hydroxylated m-ZrO2(-111) with 4.5 bridging OH/nm², reaction O-H* + HfCl4 → O-HfCl3* + HCl, simulation cell cross-section 1.33 nm² by optB88-vdW//r2SCAN+rVV10 (remark: r2SCAN+rVV10 missed its lab check on barriers; a higher saddle may lie on the way; an unconfirmed saddle; the saddle covers only part of the step; the saddle may be that of another motion) → transition-state energy (relative to the separated reactants) -2.11 eV
OSG (SiCOH) with one methyl group per Si atom (modeled as Si22C22O33H66), reaction Si-O + HF → Si-F + H-O of one molecule with one Si-O bond, representative scissile bond of 1.63 Å, attacked Si center bearing 3 O and 1 C, departing O 2-fold coordinated by Si with a bond angle of 133° by PBE0-D3(BJ) on r2SCAN+rVV10 geometries (remark: barely checked against measurements; the glass is a bond-switching model; probably about 0.2 eV too low, to judge by coupled cluster on molecules) → transition-state energy (relative to the free gas and the empty glass) 1.03 eV, activation barrier (from the molecule's lowest state beside the bond) 1.20 eV
non-crystalline SiO2 with 4.1 surface OH groups per square nanometer, reaction O-H* + Hf(NMe2)4 → O-Hf(NMe2)3* + HNMe2 (Hf(NMe2)4 = tetrakis(dimethylamido)hafnium) at a full inhibitor layer of (3-aminopropyl)triethoxysilane (bound by APTES + H* → SiC7H18NO2* + C2H6O; 1.4 per nm²), less one molecule per cell,, simulation cell cross-section 1.45 nm² by optB88-vdW//r2SCAN+rVV10 (remark: not checked against measurements; from a constrained structure, not a true saddle; one patch of a glass that a learned potential made; the slab has a lower form) → transition-state energy (relative to the separated reactants) -1.42 eV
MgSiO3 (amorphous), reaction Si-O + NH3 → Si-NH2 + H-O of one molecule with one Si-O bond, at a single typical bond 1.61 Å long, where the attacked silicon has 4 Si–O bonds and the leaving oxygen has 1 O–Si and 3 O–Mg bonds, the reacting one at 82°, 99° and 113° to the others by rev-vdW-DF2 on r2SCAN+rVV10 geometries (remark: barely checked against measurements; a learned potential made the glass; other bonds change too; probably about 0.2 eV too low, to judge by coupled cluster on molecules; the search is unsure in glasses with a metal; the attacked bond doesn't fully break) → transition-state energy (relative to the free gas and the empty glass) 2.51 eV
bare W(110), reaction [C5H14NSi]* + Si2Cl6 → Cl* + [C5H14NSi]Si(SiCl3)Cl2* at a full inhibitor layer of (dimethylamino)trimethylsilane (bound by SiMe3(NMe2) → SiC5H14N* + ½ H2; 2.0 per nm²), 1.48 nm² cell by rev-vdW-DF2//r2SCAN+rVV10 (remark: not checked against measurements; an unconfirmed saddle) → transition-state energy (relative to the separated reactants) 0.56 eV, activation barrier (from the adsorbed state) 0.99 eV
amorphous TiO2 with 4.1 OH per nm², carrying the product of O-H* + MoOF4 → O-MoOF3* + HF, reaction MoOF3* + H2 → MoHOF2* + HF, 1.46 nm² cell by ωB97M-V//r2SCAN+rVV10 (remark: not checked against measurements; one patch of a glass that a learned potential made) → transition-state energy (relative to the separated reactants) 1.21 eV, reaction energy (from the separated reactants to the adsorbed products) 0.58 eV, reaction energy (from the separated reactants to the separated products) 1.17 eV, desorption energy of the gaseous product 0.59 eV
clean (111) surface of platinum, reaction MoCl5 → MoCl4* + Cl* at a full inhibitor layer of (dimethylamino)trimethylsilane (bound by SiMe3(NMe2) → SiC5H14N* + ½ H2; 1.8 per nm²), simulation cell cross-section 1.67 nm² by optB88-vdW//r2SCAN+rVV10 (remark: not checked against measurements; an unconfirmed saddle; its electronic state is in doubt; the inhibitors move aside, over an unknown barrier) → transition-state energy (relative to the separated reactants) -1.43 eV, activation barrier (from the adsorbed state) 0.20 eV, shift of the transition-state energy by the inhibitor (inhibited less uninhibited surface, each at its best site) 0.92 eV
clean TiN (100) facet, reaction RuCp2 → C10H9Ru* + H* (by C-H scission, on the surface's metal atoms; RuCp2 = bis(cyclopentadienyl)ruthenium) at a full inhibitor layer of aniline (bound by aniline → C6H6N* + ½ H2; 4.5 per nm²), less one molecule per cell,, simulation cell cross-section 1.78 nm² by rev-vdW-DF2//r2SCAN+rVV10 (remark: not checked against measurements; an unconfirmed saddle) → transition-state energy (relative to the separated reactants) 0.08 eV, activation barrier (from the adsorbed state) 1.22 eV, shift of the transition-state energy by the inhibitor (inhibited less uninhibited surface, each at its best site) -0.75 eV
bridged organosilica glass (SiCOH) with 25% CH2 and 75% O bridges (simulated as Si32C16O48H32), reaction Si-C + H2O → Si-OH + H-C of one molecule with one Si-C bond, attack on Si bonded to 3 O and 1 C, cleaving one 1.86 Å bond to C that carries 2 H and 2 Si, at 110°, 110° and 112° to that bond, site chosen for low TS energy by PBE0-D3(BJ) on r2SCAN+rVV10 geometries (remark: barely checked against measurements; the glass is a bond-switching model; probably about 0.2 eV too low, to judge by coupled cluster on molecules) → transition-state energy (relative to the free gas and the empty glass) 1.59 eV, activation barrier (from the molecule's lowest state beside the bond) 2.10 eV
non-crystalline Al2O3 with 7.2 surface OH groups per square nanometer, reaction [C5H9O2]* + MoO2Cl2 → Cl* + [C5H9O2]MoO2Cl at a full inhibitor layer of pivalic acid (bound by tBuCOOH + OH* → C5H9O2* + H2O; 3.6 per nm²), less one molecule per cell,, simulation cell cross-section 1.11 nm² by r2SCAN+rVV10 (remark: not checked against measurements; from a constrained structure, not a true saddle; one patch of a glass that a learned potential made; the products lie above the transition state; the slab has a lower form) → transition-state energy (relative to the separated reactants) 0.83 eV
clean (111) surface of copper, reaction [C2H3O2]* + HfCp2Cl2 → Cl* + [C2H3O2]Hf(C5H5)2Cl* (HfCp2Cl2 = dichlorobis(cyclopentadienyl)hafnium) at a full inhibitor layer of acetic acid (bound by AcOH → C2H3O2* + ½ H2; 6.7 per nm²), simulation cell cross-section 1.48 nm² by r2SCAN+rVV10 (remark: not checked against measurements; a higher saddle may lie on the way; a surface atom is drawn up, over an unknown barrier; an unconfirmed saddle) → transition-state energy (relative to the separated reactants) 0.91 eV, activation barrier (from the adsorbed state) 1.33 eV
clean (0001) surface of ruthenium, reaction RuO4 → RuO3* + O* at a full inhibitor layer of N,N-dimethylaniline (bound by PhNMe2 → C8H10N* + ½ H2; 1.9 per nm²), less one molecule per cell,, simulation cell cross-section 1.57 nm² by rev-vdW-DF2//r2SCAN+rVV10 (remark: not checked against measurements; an unconfirmed saddle; its electronic state is in doubt) → transition-state energy (relative to the separated reactants) -4.92 eV, shift of the transition-state energy by the inhibitor (inhibited less uninhibited surface, each at its best site) -0.38 eV
amorphous Ta2O5 with 4.7 OH per nm², reaction O-H* + Ru(EtCp)2 → O-Ru(EtCp)* + EtCpH (Ru(EtCp)2 = bis(ethylcyclopentadienyl)ruthenium) at a full inhibitor layer of (dimethylamino)trimethylsilane (bound by SiMe3(NMe2) + H* → SiC3H9* + C2H7N; 3.9 per nm²), 1.27 nm² cell by r2SCAN+rVV10 (remark: not checked against measurements; from a constrained structure, not a true saddle; one patch of a glass that a learned potential made; the slab has a lower form) → transition-state energy (relative to the separated reactants) 6.03 eV, shift of the transition-state energy by the inhibitor (inhibited less uninhibited surface, each at its best site) 5.90 eV
clean (110) surface of molybdenum, reaction Mo(CO)6 → Mo(CO)5* + CO* at a full inhibitor layer of butanal (bound by butanal → C4H7O* + ½ H2; 5.9 per nm²), simulation cell cross-section 1.54 nm² by optB88-vdW//r2SCAN+rVV10 (remark: not checked against measurements; from a constrained structure, not a true saddle) → transition-state energy (relative to the separated reactants) 4.32 eV, activation barrier (from the adsorbed state) 4.93 eV, shift of the transition-state energy by the inhibitor (inhibited less uninhibited surface, each at its best site) 8.64 eV
non-crystalline HfO2 with 6.7 surface OH groups per square nanometer, reaction [C5H7O2]* + HfCp2Cl2 → Cl* + [C5H7O2]Hf(C5H5)2Cl* (HfCp2Cl2 = dichlorobis(cyclopentadienyl)hafnium) at a full inhibitor layer of acetylacetone (enol) (bound by Hacac + OH* → C5H7O2* + H2O; 3.3 per nm²), less one molecule per cell,, simulation cell cross-section 1.19 nm² by ωB97M-V//r2SCAN+rVV10 (remark: not checked against measurements; one patch of a glass that a learned potential made) → transition-state energy (relative to the separated reactants) 0.45 eV, activation barrier (from the adsorbed state) 1.23 eV, reaction energy (from the separated reactants to the adsorbed products) -0.11 eV
clean C54-TiSi2(001), reaction HfCl4 → HfCl3* + Cl* at a full inhibitor layer of bis(dimethylamino)dimethylsilane (bound by SiMe2(NMe2)2 → SiC4H12N* + C2H6N*; 1.3 per nm²), simulation cell cross-section 1.57 nm² by rev-vdW-DF2//r2SCAN+rVV10 (remark: not checked against measurements; from a constrained structure, not a true saddle; other bonds change too; the slab has a lower form; the top may be a constrained point on the way into the layer) → transition-state energy (relative to the separated reactants) -0.16 eV, shift of the transition-state energy by the inhibitor (inhibited less uninhibited surface, each at its best site) 3.06 eV
clean (0001) surface of cobalt, reaction Ru(EtCp)2 → Ru(EtCp)* + EtCp* (Ru(EtCp)2 = bis(ethylcyclopentadienyl)ruthenium) at a full inhibitor layer of 3-hexyne (bound by hexyne → C6H9* + ½ H2; 3.4 per nm²), simulation cell cross-section 1.47 nm² by optB88-vdW//r2SCAN+rVV10 (remark: not checked against measurements; a surface atom is drawn up, over an unknown barrier; from a constrained structure, not a true saddle) → transition-state energy (relative to the separated reactants) 4.87 eV, activation barrier (from the adsorbed state) 5.77 eV, shift of the transition-state energy by the inhibitor (inhibited less uninhibited surface, each at its best site) 5.32 eV
non-crystalline SiOCN with 11 atom % H (represented by Si40O40N18C10H14), reaction Si-O + HF → Si-F + H-O of one molecule with one Si-O bond, representative scissile bond of 1.62 Å, attacked Si center bearing 3 O and 1 N, departing O 2-fold coordinated by Si with a bond angle of 120° by r2SCAN+rVV10 (remark: barely checked against measurements; the glass is a bond-switching model; probably about 0.2 eV too low, to judge by coupled cluster on molecules; the attacked bond doesn't fully break; a higher saddle may lie on the way) → transition-state energy (relative to the free gas and the empty glass) 1.06 eV, activation barrier (from the molecule's lowest state beside the bond) 1.55 eV
amorphous Si3N4 with 4.3 NH2 and 4.3 NH per nm², reaction N-H* + HfCl4 → N-HfCl3* + HCl at a full inhibitor layer of pivalic acid (bound by tBuCOOH + NH2* → C5H9O2* + NH3; 3.4 per nm²), 1.16 nm² cell by ωB97M-V//r2SCAN+rVV10 (remark: not checked against measurements; from a constrained structure, not a true saddle; its edge-sharing tetrahedra may be unusually reactive; one patch of a glass that a learned potential made; the slab has a lower form) → transition-state energy (relative to the separated reactants) 2.81 eV, activation barrier (from the adsorbed state) 3.25 eV, shift of the transition-state energy by the inhibitor (inhibited less uninhibited surface, each at its best site) 4.13 eV
amorphous SiC:H with a hydrogen content of 42 at.% (simulation cell Si40C44H60), reaction Si-C + HF → Si-F + H-C of one molecule with one Si-C bond, lowest value found among bonds of this type by PBE0-D3(BJ) on r2SCAN+rVV10 geometries (remark: barely checked against measurements; the glass is a bond-switching model; probably about 0.2 eV too low, to judge by coupled cluster on molecules) → transition-state energy (relative to the free gas and the empty glass) 0.68 eV
borophosphosilicate glass with three B and two P to 14 Si (modelled as Si28B6P4O75), reaction B-O + HF → B-F + H-O of one molecule with one B-O bond, at one 1.36 Å bond picked for a low transition state, with the attacked B bonded to 3 O, and the leaving O to 1 B and 1 Si at an angle of 139° to the bond by r2SCAN+rVV10 (remark: barely checked against measurements; the glass is a bond-switching model; probably about 0.2 eV too low, to judge by coupled cluster on molecules; the attacked bond doesn't fully break) → transition-state energy (relative to the free gas and the empty glass) 0.51 eV, activation barrier (from the molecule's lowest state beside the bond) 1.01 eV
non-crystalline SiBCN with 8 atom % H (represented by Si28B24N54C8H10), reaction B-N + H2O → B-OH + H-N of one molecule with one B-N bond, at one representative 1.49 Å bond, attacked B coordinated to 2 N and 1 C, leaving N coordinated to 1 B and 2 Si at 104° and 129° to that bond by PBE0-D3(BJ) on r2SCAN+rVV10 geometries (remark: barely checked against measurements; the glass is a bond-switching model; this glass's gap and easiest reactions may be those of defects; probably about 0.2 eV too low, to judge by coupled cluster on molecules) → transition-state energy (relative to the free gas and the empty glass) 1.00 eV, activation barrier (from the molecule's lowest state beside the bond) 1.69 eV
amorphous SiCN:H with a hydrogen content of 39 at.% (simulation cell Si36N22C28H54), reaction Si-C + HCl → Si-Cl + H-C of one molecule with one Si-C bond, one representative 1.85 Å bond forming angles of 106°, 110° and 116° at C, with 1 H, 1 N and 2 C substituents on the attacked Si and 1 H and 3 Si on the leaving C by rev-vdW-DF2 on r2SCAN+rVV10 geometries (remark: barely checked against measurements; the glass is a bond-switching model; probably about 0.2 eV too low, to judge by coupled cluster on molecules; the highest of 2 saddles) → transition-state energy (relative to the free gas and the empty glass) 1.99 eV, activation barrier (from the molecule's lowest state beside the bond) 2.16 eV
amorphous sp²-bonded BN, reaction B-N + NH3 → B-NH2 + H-N of one molecule with one B-N bond, at one 1.51 Å bond picked for a low transition state and for a low product, with the attacked B bonded to 3 N, and the leaving N to 3 B at angles of 105° and 135° to the bond by r2SCAN on r2SCAN+rVV10 geometries (remark: barely checked against measurements; the glass is a bond-switching model; probably about 0.2 eV too low, to judge by coupled cluster on molecules; the highest of 2 saddles) → transition-state energy (relative to the free gas and the empty glass) -0.34 eV